Computed values

Compound; System; Functional; Remark; Result
gas-phase ligand exchange Pt(MeCp)(CH3)3 + Al(CH3)3 → Pt(CH3)4 + Al(MeCp)(CH3)2; -; PW6B95-D3(BJ)//ωB97X-D3(BJ); "not checked against measurements; DFT didn't confirm the whole path"; enthalpy of the singlet transition state for step 1 of 2 relative to the separated reactants at 298 K 40.8 kJ mol⁻¹
gas-phase reaction Al(CH3CH(CH3)O)(CH3)2 + SiH(OSiH3)3 → Al(Si(OSiH3)3)(CH3)2 + CH3CH(CH3)OH; "second reactant: a molecular model of a hydride; surface modeled: silica"; ωB97M-V//ωB97X-D3(BJ); "not checked against measurements; another of the model's groups binds in the highest saddle, which may lie too low"; enthalpy of the singlet transition state for step 1 of 2 relative to the separated reactants at 298 K 67.9 kJ mol⁻¹
the gas-phase ligand exchange Ru(EtCp)2 + Al(CH3)3 → Ru(EtCp)(CH3) + Al(EtCp)(CH3)2; -; r2SCAN-D4//ωB97X-D3(BJ); not checked against measurements; enthalpy of the singlet transition state for step 1 of 2 relative to the separated reactants at 298 K 126.9 kJ mol⁻¹
gas-phase ligand-exchange reaction TaI5 + AlH3 → TaHI4 + AlH2I; -; ωB97M-V//ωB97X-D3(BJ); not checked against measurements; enthalpy of the singlet transition state for step 2 of 2 relative to the separated reactants at 298 K -104.5 kJ mol⁻¹
gas-phase silylation reaction IrCl(CO)3 + SiH4 → Ir(SiH3)(CO)3 + HCl; -; CCSD(T)//ωB97X-D3(BJ); "not checked against measurements; its basis overbinds saddles with such heavy atoms, so the barrier is probably too low"; enthalpy of the singlet transition state for step 2 of 2 relative to the separated reactants at 298 K 66.7 kJ mol⁻¹
gas-phase ligand exchange Rh(Me-amd)(CO)2 + BH3 → RhH(CO)2 + BH2N(C(CH3)(NCH3))(CH3); Me-amd: N,N'-dimethylacetamidinate; PBE0-D3(BJ)//ωB97X-D3(BJ); not checked against measurements; enthalpy of the singlet transition state for step 2 of 2 relative to the separated reactants at 298 K -121.5 kJ mol⁻¹
the gas-phase protolysis Ru(C2H5)Cp(CO)2 + HCl → RuCpCl(CO)2 + C2H6; -; PW6B95-D3(BJ)//ωB97X-D3(BJ); "the same calculation in ωB97M-V missed its lab check on activation energies; one step's saddle wasn't found in DFT"; enthalpy of the singlet transition state for step 1 of 2 relative to the separated reactants at 298 K 79.0 kJ mol⁻¹
gas-phase ligand-exchange reaction IrF6 + SiH2I2 → IrF5I + SiH2FI; -; PW6B95-D3(BJ)//ωB97X-D3(BJ); "not checked against measurements; one step's saddle wasn't found in DFT; strong spin-orbit coupling is left out"; transition-state enthalpy at 298 K (relative to the separated reactants, quartet path, step 2 of 2) -51.3 kJ/mol
the gas-phase ligand exchange IrF6 + BCl3 → IrClF5 + BCl2F; -; PW6B95-D3(BJ)//ωB97X-D3(BJ); "not checked against measurements; strong spin-orbit coupling is left out"; transition-state enthalpy at 298 K (relative to the separated reactants, quartet path, step 2 of 2) 55.7 kJ/mol
vapor-phase NH3 addition to MoO2Cl2 producing Mo(NH2O)(OH)Cl2; -; PBE0-D3(BJ)//ωB97X-D3(BJ); "not checked against measurements; spin-contaminated; part of the path wasn't followed, so the barrier may be higher"; enthalpy of the singlet transition state for step 2 of 2 relative to the separated reactants at 298 K 295.8 kJ mol⁻¹
gas-phase reaction Ru(C2H5)Cp(CO)2 + B(OH)(OSiH3)2 → Ru(OB(OSiH3)2)Cp(CO)2 + C2H6; "second reactant: a molecular model of boron's hydroxyl; surface modeled: silica"; ωB97M-V//ωB97X-D3(BJ); not checked against measurements; enthalpy of the singlet transition state for step 1 of 2 relative to the separated reactants at 298 K 133.3 kJ mol⁻¹
gas-phase reaction WF6 + Si(OCH3)(OSiH3)3 → W(CH3O)F5 + SiF(OSiH3)3; "second reactant: a molecular model of a methoxy group; surface modeled: silica"; PW6B95-D3(BJ)//ωB97X-D3(BJ); "not checked against measurements; part of the path wasn't followed, so the barrier may be higher"; relative enthalpy ΔH of the singlet TS at 298 K (separated reactants as zero) 40.2 kJ mol⁻¹
gas-phase ligand-exchange reaction MoOF4 + AlH3 → MoH(O)F3 + AlH2F; -; PBE0-D3(BJ)//ωB97X-D3(BJ); not checked against measurements; enthalpy of the singlet transition state for step 2 of 2 relative to the separated reactants at 298 K -112.0 kJ mol⁻¹
gas-phase ligand-exchange reaction MoF6 + TiCl4 → MoClF5 + TiCl3F; -; ωB97M-V//ωB97X-D3(BJ); not checked against measurements; enthalpy of the singlet transition state for step 2 of 2 relative to the separated reactants at 298 K 41.8 kJ mol⁻¹
gas-phase reaction SiCl(CH3)3 + Si(OCH3)(OSiH3)3 → Si(CH3)3(OSi(OSiH3)3) + CH3Cl; "second reactant: a molecular model of a methoxy group; surface modeled: silica"; ωB97M-V//ωB97X-D3(BJ); "not checked against measurements; one step's saddle wasn't found in DFT"; enthalpy of the singlet transition state for step 2 of 2 relative to the separated reactants at 298 K 224.4 kJ mol⁻¹
gas-phase ligand-exchange reaction WF6 + Al(CH3)2Cl → WClF5 + Al(CH3)2F; -; PW6B95-D3(BJ)//ωB97X-D3(BJ); not checked against measurements; enthalpy of the singlet transition state for step 1 of 2 relative to the separated reactants at 298 K -2.7 kJ mol⁻¹
gas-phase silylation Pt(MeCp)(CH3)3 + SiH2Cl2 → Pt(SiHCl2)(MeCp)(CH3)2 + CH4; -; ωB97M-V//ωB97X-D3(BJ); "not checked against measurements; DFT didn't confirm the whole path; part of the path wasn't followed, so the barrier may be higher"; enthalpy of the singlet transition state for step 2 of 2 relative to the separated reactants at 298 K 113.0 kJ mol⁻¹
gas-phase protolysis Ni(acac)2 + N2H4 → Ni(NH2NH)(acac) + Hacac; Hacac: acetylacetone (enol), acac: acetylacetonate; PW6B95-D3(BJ)//ωB97X-D3(BJ) (ωB97X-V for some structures); "the same calculation in ωB97M-V missed its lab check on activation energies; a ground state's spin is unsure; spin-contaminated"; enthalpy of the singlet transition state for step 2 of 2 relative to the separated reactants at 298 K 44.9 kJ mol⁻¹
oxidative addition reaction Ru(dmbd)(CO)2 + CH4 → RuH(dmbd)(CH3)(CO)2 in the gas phase; dmbd: 2,3-dimethylbutadiene; PBE0-D3(BJ)//ωB97X-D3(BJ); the same calculation in ωB97M-V missed its lab check on activation energies; enthalpy of the singlet transition state for step 2 of 2 relative to the separated reactants at 298 K 56.5 kJ mol⁻¹
gas-phase ligand-exchange reaction IrF6 + SiH2Cl2 → IrClF5 + SiH2ClF; -; PBE0-D3(BJ)//ωB97X-D3(BJ); "not checked against measurements; DFT didn't confirm the whole path; strong spin-orbit coupling is left out"; transition-state enthalpy at 298 K (relative to the separated reactants, quartet path, step 2 of 2) 98.0 kJ/mol
gas-phase reaction Hf(CH3O)(MeCp)2(CH3) + Si(NH2)4 → Hf(MeCp)2(CH3)(NH2) + Si(NH2)3(OCH3); "second reactant: a molecular model of an amino group; surface modeled: silicon nitride"; r2SCAN-D4//ωB97X-D3(BJ); not checked against measurements; enthalpy of the singlet transition state for step 2 of 2 relative to the separated reactants at 298 K 44.3 kJ mol⁻¹
formation of RuH(CH2CHCH2)2(SiHCl2) from Ru(CH2CHCH2)2 and SiH2Cl2 by gas-phase oxidative addition; -; r2SCAN-D4//ωB97X-D3(BJ); the same calculation in ωB97M-V missed its lab check on activation energies; enthalpy of the singlet transition state for step 2 of 2 relative to the separated reactants at 298 K -159.5 kJ mol⁻¹
gas-phase silylation Ir(EtCp)(cod) + SiH4 → Ir(SiH3)(cod) + EtCpH; EtCpH: 1-ethylcyclopentadiene, cod: 1,5-cyclooctadiene; PW6B95-D3(BJ)//ωB97X-D3(BJ); not checked against measurements; enthalpy of the singlet transition state for step 2 of 2 relative to the separated reactants at 298 K 127.3 kJ mol⁻¹
the gas-phase insertion Ti(CH3)Cl3 + SiH2 → Ti(SiH2Cl)(CH3)Cl2; -; PW6B95-D3(BJ)//ωB97X-D3(BJ); the same calculation in ωB97M-V missed its lab check on activation energies; enthalpy of the singlet transition state for step 2 of 2 relative to the separated reactants at 298 K -136.9 kJ mol⁻¹